Task: estimate the r²SCAN result for Pd$_{3}$Ca$_{2}$Li (R-3m, #166).
Answer: density 6.04 g/cm³, energy above competing phases -11 meV/atom, cohesive energy 3.65 eV/atom and states at Fermi level 0.38 per eV per atom

Q: What does r²SCAN give for LiPd2Sn (Fm-3m)?
A: The density is 9.00 g/cm³, the energy above competing phases is -50 meV/atom, the cohesive energy is 3.89 eV/atom and the states at Fermi level is 0.38 per eV per atom.